DFT results

Mg15BeSn15SiP32 (P-4) by r²SCANh => volume per atom 24.2 Å³ per atom
Nb7In2C6 (P-3m1) by r²SCAN => magnetic moment per atom 0.00 Bohr magnetons per atom
cubic Fe3Co4Zn intermetallic (#229) by r²SCAN => magnetic moment per atom 1.88 Bohr magnetons per atom
RuSiAsP (Pnma), (111) surface by PBEsol => γ_surf 1.52 J m-2
orthorhombic silver aluminum sulfide AgAlS2 (#33) by HSE06 => computed smallest direct gap 3.31 eV, mass density 3.84 g cm⁻³, energy above the convex hull of competing phases -92 meV/atom [experiment: AgAlS2 (chalcopyrite, I-42d): band gap 3.13 eV, density 3.94 g/cm³]
TiNiSi-type MnCoGe, (101) slab by r²SCAN => vacuum work function 4.36 eV
trigonal NbZn2Al intermetallic (#156) by r²SCAN => mass density 6.86 g cm⁻³, energy above the convex hull of competing phases 176 meV/atom, cohesive energy Ec 3.39 eV per atom, density of states at the Fermi level 0.50 per eV per atom
tetragonal manganese titanium nitride MnTi2N3 (#139) by r²SCAN => maximum local magnetic moment 3.48 μB, Js 0.00 T, magnitude of the spin polarization at the Fermi level 0.00 %, E(lowest non-FM order) − E(FM) -85 meV per magnetic atom
orthorhombic K3WAsSe3 (#62), (011) slab by r²SCAN => γ_surf 0.21 J m-2
Sr2(CN2)F2 (Cmce) by r²SCAN+rVV10 => incompressibility 76 GPa
tetragonal titanium rhenium osmium silicide Ti8Re2Os7Si2 (#139) by r²SCAN => magnetic moment per atom 0.00 Bohr magnetons per atom
LuScP2 (P4/mmm) by r²SCAN => mass density 5.87 g cm⁻³, energy above the convex hull of competing phases 16 meV/atom, cohesive energy Ec 5.51 eV per atom, density of states at the Fermi level 0.10 per eV per atom
trigonal GeSb7Te4 (#164) by r²SCAN+rVV10 => volume per atom 29.4 Å³ per atom
α-NaAlO2 by DD-r²SCANH => computed electronic band gap 9.10 eV
trigonal YAu3Zn2 intermetallic (#164), (0001) slab by the study of adsorption in HSE06 (starting from r²SCAN's structures) => H adsorption energy (HSE06) 0.15 eV, adsorption energy E_ads of CO calculated with the HSE06 hybrid functional -0.42 eV, HSE06-calculated ΔE_H* − ΔE_CO* 0.58 eV
monoclinic Cs20As4TeS15F8 (#8) by HSEsol => computed band-gap energy (incl. SOC) 2.63 eV, mass density 3.61 g cm⁻³, energy above the convex hull of competing phases 62 meV/atom
monoclinic Sc5SbSe5 (#12) by r²SCAN => magnetic moment per atom 0.00 Bohr magnetons per atom
trigonal WNi6Sn intermetallic (#164) by r²SCAN => volume per atom 12.1 Å³ per atom
orthorhombic terbium ruthenium phosphide TbRu2P (#62), (201) slab by r²SCAN => γ_surf 1.68 J m-2
MgHfI3Cl3 (R3) by r²SCAN+rVV10 => ΔEf -1.62 eV per atom
monoclinic MgNi18In4SnN6 (#12) by r²SCAN => volume per atom 11.2 Å³ per atom
ScRhTe (P63mc) by r²SCAN => magnetic moment per atom 0.00 Bohr magnetons per atom
MgZn2Be3Te6 (Pna21) by r²SCAN+rVV10 => computed electronic band gap 2.47 eV
CdAu2O4 (I41/a) by r²SCAN => ΔEf -0.59 eV per atom
hexagonal Ge2MoN4 (#194) by HSE06 => computed smallest direct gap 2.18 eV, computed band-gap energy (incl. SOC) 1.51 eV
hexagonal CoAl3 intermetallic (#194), (11-20) slab, spin-paired calculation by r²SCAN => γ_surf 1.50 J m-2
hexagonal LiBC (#194) by r²SCAN+rVV10 => incompressibility 160 GPa
trigonal potassium copper iridium sulfide KCuIr2S4 (#164) by r²SCAN => shear modulus G 34 GPa, elastic modulus (E) 90 GPa
orthorhombic Ba5(BO3)3Br (#20) by r²SCAN+rVV10 => magnetic moment per atom 0.00 Bohr magnetons per atom
orthorhombic strontium nickel oxide Sr14Ni7O27 (#71) by r²SCAN+U => ΔEf -2.21 eV per atom
rhombohedral TlO(OH) (#160) by r²SCAN+rVV10 => volume per atom 12.3 Å³ per atom
trigonal zirconium nitride Zr6N (#162) by r²SCAN => incompressibility 111 GPa